First-principles data

When Th8Pd30Zn2N in P4/mmm, #123 (nonmagnetic calculation) is calculated with DFT-r2SCAN, the calculated bandgap is 0.0 eV.
We ran r2SCAN+rVV10 on the (0001) surface of WSe7F48 in R-3, #148 and found that its surface energy σ is 0.1 J/m^2.
We ran DFT-HSE06 on Cu2BeGeS4 in I-42m, #121 and found that its calculated bandgap is 1.6 eV.
When Ac2ZnIn in Fm-3m, #225 is calculated with DFT-r2SCAN, the bulk modulus is 42 GPa.
We ran DFT-r2SCAN on 2H-CuScO2 in P63/mmc, #194 and found that its ΔH_f is -2.6 eV atom⁻¹.
We ran DFT-r2SCAN on Ti4TaN4 in I4/m, #87 and found that its elongation of the equilibrium crystal habit is 1, its flatness of the Wulff construction is 1.081, its percentage of total facet area from the dominant form in the equilibrium morphology is 65 %, its average surface energy of the equilibrium crystal shape is 1.74 J/m^2, its E_f of a 5 nm nanoparticle is -1.531 eV atom⁻¹ and its sphericity of the equilibrium crystal shape is 0.81.
When SrAs2S4 in P1, #1 is calculated with DFT-r2SCAN, the density is 3.28 g/cm^3, the energy relative to competing phases is 54 meV/atom and the cohesive energy per atom is 3.55 eV atom⁻¹.
When Tm3HfN4 in Cmmm, #65 is calculated with DFT-r2SCAN (remark: 4f moments left out), the total magnetic moment per atom is 0.0 μ_B/atom.
When the (110) surface of Ni2NbSn in Fm-3m (no spin) is calculated with DFT (LDA), the surface energy σ is 1.6 J/m^2.
We ran DFT-r2SCAN on the neutral point defect V_{O} in KScO2 in R-3m, #166 (oxygen chemical potential at its upper limit) and found that its E_f is 7.2 eV.
When the (10-11) surface of La3BeAlS7 in P63, #173 is calculated with DFT-r2SCAN (remark: may be polar), the surface energy σ is 0.7 J/m^2.
We ran DFT-HSE06 on Pb2MgO5 in Cmcm, #63 and found that its minimum direct CB1–CB2 splitting near the CBM (HSE06, up to 5 eV) is 2.04 eV.